Calculated properties

crystal	system	method	remark	relative energy vs. the polar state [meV per 8-atom cell]
single NbOBr2 sheet adopting the NbOI2 crystal structure	at +2% strain along the metal-oxygen chain axis with the other axis held, in a form with no polar shift, on the polar form's lattice	DFT (r2SCAN)	not checked against measurements	187.39
single TiOF2 sheet adopting the NbOI2 crystal structure	in a form with the cell's two metals shifted opposite ways, on its own relaxed lattice	DFT (PBEsol)	not checked against measurements; the polar form is unstable	-37.88
ML NbOI2 (NbOI2 structure)	at +4% strain along the halogen-bridged axis with the other axis held, in a form with the cell's two metals shifted opposite ways, on the polar form's lattice	r²SCAN+rVV10	not checked against measurements	3.08
NbOI2-type NbOClBr monolayer, Cl above / Br below	in a form with the cell's two metals shifted opposite ways, on the polar form's lattice	DFT (r2SCAN)	not checked against measurements	9.12